Simulation summary

| crystal | system | functional | remark | result |
|---|---|---|---|---|
| a-GaZnO (Ga:Zn = 1:5) | O atom (bonded to 1 Ga and 3 Zn; 3.22 Å from the defect) at interstitial H (charge +1; as a hydroxyl; nearest metals Zn at 2.4 Å, Zn at 2.5 Å, Zn at 2.5 Å, Zn at 2.6 Å and Zn at 2.6 Å) | HSE06 on r2SCAN geometries | such values missed their lab check; a learned potential made the glass; the sign means little, as η is near 1 | nuclear quadrupole coupling constant C_Q of ¹⁷O -2.10 MHz |
| a-InZnO (In:Zn = 1:3) | O atom (bonded to 2 In and 2 Zn at 1.95 to 2.20 Å), quenched structure 1, no defects | HSE06 on r2SCAN geometries | such values missed their lab check; a learned potential made the glass | nuclear quadrupole coupling constant C_Q of ¹⁷O 2.90 MHz |
| a-InGaZnO<sub>4</sub> (cooling rate 3 K/ps) | O atom (bonded to 1 In, 1 Ga and 2 Zn; 3.92 Å from the defect) at interstitial H (charge +1; as a hydroxyl; nearest metals Ga at 2.5 Å, Zn at 2.7 Å, Zn at 2.7 Å, In at 2.8 Å and Zn at 2.8 Å) | DFT (r2SCAN) | such values missed their lab check; a learned potential made the glass | nuclear quadrupole coupling constant C_Q of ¹⁷O 2.94 MHz; η (EFG) 0.78 |
| a-GaZnO (Ga:Zn = 1:2) | O atom (bonded to 3 Zn at 1.87 to 1.91 Å), quenched structure 1, no defects | HSE06 on r2SCAN geometries | such values missed their lab check; a learned potential made the glass | nuclear quadrupole coupling constant C_Q of ¹⁷O 5.21 MHz |
| amorphous In-Ga-Zn oxide (In:Ga:Zn = 1:4:1) | O atom (bonded to 1 In and 2 Ga; 2.66 Å from the defect) at interstitial H (charge -1; as H on metal; nearest metals Ga at 1.6 Å, Ga at 1.7 Å, Ga at 2.9 Å, Ga at 3.1 Å and Ga at 3.2 Å) | DFT (r2SCAN) | such values missed their lab check; a learned potential made the glass; usually not the lowest form at this charge | nuclear quadrupole coupling constant C_Q of ¹⁷O 5.24 MHz; η (EFG) 0.27 |
| amorphous In-Ga-Zn oxide (In:Ga:Zn = 5:1:6) | O atom (bonded to 2 In and 2 Zn; 2.14 Å from the defect) at interstitial H (charge +1; as a hydroxyl; nearest metals Zn at 2.3 Å, In at 2.4 Å, In at 2.5 Å, Zn at 2.6 Å and In at 3.0 Å) | LAK on r2SCAN geometries | such values missed their lab check; a learned potential made the glass | nuclear quadrupole coupling constant C_Q of ¹⁷O 2.25 MHz |
| a-InGaO (In:Ga = 3:1) | O atom (bonded to 3 In; to 4 In without the defect; 2.69 Å from the defect) at an O vacancy holding one H (charge +1; as H on metal; the missing O was bonded to 3 In and 1 Ga; nearest metals In at 2.1 Å, In at 2.4 Å, In at 2.5 Å, Ga at 3.2 Å and Ga at 3.4 Å) | HSE06 on r2SCAN geometries | such values missed their lab check; a learned potential made the glass; includes a lasting rearrangement of the glass | nuclear quadrupole coupling constant C_Q of ¹⁷O 5.20 MHz |
| amorphous 1:3:6 indium-gallium-zinc oxide | O atom (bonded to 1 Ga and 3 Zn; 2.85 Å from the defect) at interstitial H (charge -1; as H on metal; nearest metals Zn at 1.6 Å, Zn at 1.7 Å, Zn at 2.7 Å, Zn at 3.0 Å and Zn at 3.0 Å) | HSE06 on r2SCAN geometries | such values missed their lab check; a learned potential made the glass; usually not the lowest form at this charge; the sign means little, as η is near 1 | nuclear quadrupole coupling constant C_Q of ¹⁷O -1.89 MHz |
| amorphous In-Ga-Zn oxide (In:Ga:Zn = 2:3:1) | O atom (bonded to 3 Ga; 3.04 Å from the defect) at an O vacancy (charge 0; the missing O was bonded to 1 In and 2 Ga; nearest metals Ga at 1.5 Å, Ga at 1.5 Å, In at 2.3 Å, Ga at 2.7 Å and Ga at 3.5 Å) | LAK on r2SCAN geometries | such values missed their lab check; a learned potential made the glass | nuclear quadrupole coupling constant C_Q of ¹⁷O 4.06 MHz |
| amorphous In-Ga-Zn oxide (In:Ga:Zn = 5:1:3) | O atom (bonded to 2 In and 2 Zn; 3.10 Å from the defect) (the higher in coupling of 2 such) at an O vacancy (charge 0; the missing O was bonded to 3 In and 1 Zn; nearest metals Zn at 1.6 Å, In at 2.0 Å, In at 2.2 Å, In at 2.4 Å and In at 3.6 Å) | HSE06 on r2SCAN geometries | such values missed their lab check; a learned potential made the glass; it may ionize in a larger cell; the sign means little, as η is near 1 | nuclear quadrupole coupling constant C_Q of ¹⁷O 2.35 MHz |
| a-InZnO (In:Zn = 1:1) | O atom (bonded to 3 In and 1 Zn; 3.34 Å from the defect) at an O vacancy (charge 0; the missing O was bonded to 1 In and 3 Zn; nearest metals In at 1.5 Å, Zn at 1.7 Å, Zn at 2.4 Å, Zn at 2.4 Å and In at 3.4 Å) | HSE06 on r2SCAN geometries | such values missed their lab check; a learned potential made the glass | nuclear quadrupole coupling constant C_Q of ¹⁷O 2.20 MHz |
| a-InGaO (In:Ga = 2:1) | O atom (neighbours Ga at 1.93 Å (which has 5 O), In at 2.11 Å (6 O), In at 2.18 Å (5 O); 1.87 Å from the defect) at an O vacancy (charge +2; the missing O was bonded to 3 In and 1 Ga; nearest metals Ga at 2.1 Å, In at 2.2 Å, In at 2.6 Å, In at 2.6 Å and Ga at 3.3 Å) | DFT (r2SCAN) | such values missed their lab check; a learned potential made the glass | nuclear quadrupole coupling constant C_Q of ¹⁷O 2.45 MHz; η (EFG) 0.45 |
| amorphous 3:1:1 indium-gallium-zinc oxide | O atom (bonded to 2 In and 2 Zn; 3.72 Å from the defect) at an O vacancy holding two H (charge +2; as one H on metal and a hydroxyl; the missing O was bonded to 2 In and 2 Zn; nearest metals In at 2.0 Å, Zn at 2.2 Å, In at 2.4 Å, Zn at 2.7 Å and Zn at 3.1 Å) | LAK on r2SCAN geometries | such values missed their lab check; a learned potential made the glass; the sign means little, as η is near 1 | nuclear quadrupole coupling constant C_Q of ¹⁷O 2.46 MHz |
| amorphous 1:2:1 indium-gallium-zinc oxide | O atom (bonded to 1 In, 1 Ga and 2 Zn; 3.14 Å from the defect) at interstitial H (charge -1; as H on metal; nearest metals Zn at 1.7 Å, Ga at 1.9 Å, Zn at 2.6 Å, Ga at 2.9 Å and In at 3.0 Å) | DFT (r2SCAN) | such values missed their lab check; a learned potential made the glass; usually not the lowest form at this charge; includes a lasting rearrangement of the glass | nuclear quadrupole coupling constant C_Q of ¹⁷O 2.20 MHz; η (EFG) 0.34 |
| amorphous 2:1:1 indium-gallium-zinc oxide | O atom (bonded to 1 In and 3 Zn; 3.90 Å from the defect) at an O vacancy (charge +2; the missing O was bonded to 1 In, 1 Ga and 2 Zn; nearest metals Zn at 1.9 Å, Ga at 2.0 Å, In at 2.0 Å, Zn at 2.7 Å and Zn at 3.7 Å) | LAK on r2SCAN geometries | such values missed their lab check; a learned potential made the glass; includes a lasting rearrangement of the glass | nuclear quadrupole coupling constant C_Q of ¹⁷O -1.90 MHz |
| amorphous 1:1:4 indium-gallium-zinc oxide | O atom (bonded to 1 Ga and 3 Zn; 2.46 Å from the defect) at an O vacancy holding one H (charge -1; as H on metal; the missing O was bonded to 1 In and 3 Zn; nearest metals Zn at 1.6 Å, Zn at 1.8 Å, In at 2.0 Å, Zn at 2.1 Å and Zn at 3.5 Å) | DFT (r2SCAN) | such values missed their lab check; a learned potential made the glass; it may ionize in a larger cell; metals trap two of the electrons, and in HSE06 such forms are almost never as stable as charge +1 | nuclear quadrupole coupling constant C_Q of ¹⁷O -3.61 MHz; η (EFG) 0.12 |
| amorphous In-Ga-Zn oxide (In:Ga:Zn = 10:1:1) | O atom (bonded to 3 In and 1 Ga; 3.91 Å from the defect) at interstitial H (charge -1; as H on metal; nearest metals In at 1.8 Å, In at 2.1 Å, In at 2.9 Å, In at 2.9 Å and In at 3.2 Å) | DFT (r2SCAN) | such values missed their lab check; a learned potential made the glass; usually not the lowest form at this charge | nuclear quadrupole coupling constant C_Q of ¹⁷O -2.74 MHz; η (EFG) 0.41 |
| amorphous 3:1:2 indium-gallium-zinc oxide | O atom (bonded to 1 In and 3 Zn; 3.35 Å from the defect) at an O vacancy holding one H (charge +1; as H on metal; the missing O was bonded to 2 In and 2 Zn; nearest metals Zn at 1.9 Å, In at 2.1 Å, In at 2.9 Å, Zn at 3.1 Å and Ga at 3.1 Å) | DFT (r2SCAN) | such values missed their lab check; a learned potential made the glass; the sign means little, as η is near 1 | nuclear quadrupole coupling constant C_Q of ¹⁷O -2.72 MHz; η (EFG) 0.98 |
| a-InZnO (In:Zn = 1:2) | O atom (bonded to 2 In and 2 Zn; 3.56 Å from the defect) at an O vacancy (charge +2; the missing O was bonded to 2 In and 2 Zn; nearest metals In at 2.2 Å, Zn at 2.3 Å, Zn at 2.4 Å, In at 2.6 Å and Zn at 3.4 Å) | LAK on r2SCAN geometries | such values missed their lab check; a learned potential made the glass; includes a lasting rearrangement of the glass | nuclear quadrupole coupling constant C_Q of ¹⁷O 1.71 MHz |
| amorphous In-Ga-Zn oxide (In:Ga:Zn = 2:1:3) | O atom (bonded to 1 In and 3 Zn; 2.84 Å from the defect) at an O vacancy holding one H (charge +1; as H on metal; the missing O was bonded to 2 In and 1 Zn; nearest metals Zn at 1.8 Å, In at 2.0 Å, In at 2.3 Å, In at 3.3 Å and Zn at 3.5 Å) | LAK on r2SCAN geometries | such values missed their lab check; a learned potential made the glass | nuclear quadrupole coupling constant C_Q of ¹⁷O -2.04 MHz |
| amorphous In-Ga-Zn oxide (In:Ga:Zn = 2:1:2) | O atom (bonded to 1 In, 1 Ga and 1 Zn; 2.71 Å from the defect) at an O vacancy holding two H (charge +2; as one H on metal and a hydroxyl; the missing O was bonded to 2 In, 1 Ga and 1 Zn; nearest metals Zn at 1.9 Å, In at 2.2 Å, Ga at 2.4 Å, In at 2.6 Å and Zn at 3.2 Å) | HSE06 on r2SCAN geometries | such values missed their lab check; a learned potential made the glass | nuclear quadrupole coupling constant C_Q of ¹⁷O 4.44 MHz |
| amorphous 2:2:1 indium-gallium-zinc oxide | O atom (bonded to 1 In and 2 Ga; 3.38 Å from the defect) at interstitial H (charge -1; as H on metal; nearest metals In at 1.8 Å, Ga at 2.7 Å, In at 2.9 Å, Ga at 3.3 Å and Ga at 3.7 Å) | DFT (r2SCAN) | such values missed their lab check; a learned potential made the glass; usually not the lowest form at this charge; includes a lasting rearrangement of the glass | nuclear quadrupole coupling constant C_Q of ¹⁷O -4.95 MHz; η (EFG) 0.66 |
| amorphous In-Ga-Zn oxide (In:Ga:Zn = 4:2:3) | O atom (bonded to 1 Ga and 2 Zn; 2.89 Å from the defect) at interstitial H (charge -1; as a hydroxyl; nearest metals Zn at 2.3 Å, Ga at 2.5 Å, Zn at 2.6 Å, In at 2.8 Å and Zn at 2.9 Å) | DFT (r2SCAN) | such values missed their lab check; a learned potential made the glass; it may ionize in a larger cell; metals trap two of the electrons, and in HSE06 such forms are almost never as stable as charge +1; includes a lasting rearrangement of the glass; the sign means little, as η is near 1 | nuclear quadrupole coupling constant C_Q of ¹⁷O 4.39 MHz; η (EFG) 0.98 |